First-principles data

r2SCAN on HSE06 geometries gives Cl on O's site next to F on O's site in monoclinic ZrO2 in P21/c (charge -1, spin 1/2, on the O site with 3 Zr at a mean 2.09 Å and the O site with 3 Zr at a mean 2.09 Å, about C1 symmetry, nucleus: Zr with 7 O at 2.06 to 2.26 Å, 3.19 Å from the atom with the most spin) (remark: not checked against measurements; this charge is never the stable one) a quadrupole coupling eQVzz/h of ⁹¹Zr of -11.5 MHz.
r2SCAN on HSE06 geometries predicts that a nearest-neighbor H_i–Al_Hf pair in HfZrO4 in #7 (polar orthorhombic phase, Hf and Zr in alternate (001) planes, charge -1, spin 1/2, about C1 symmetry, nucleus: Zr with 7 O at 2.06 to 2.48 Å, with the most spin) (remark: not checked against measurements; this charge is never the stable one) has a quadrupole coupling eQVzz/h of ⁹¹Zr of 43.6 MHz.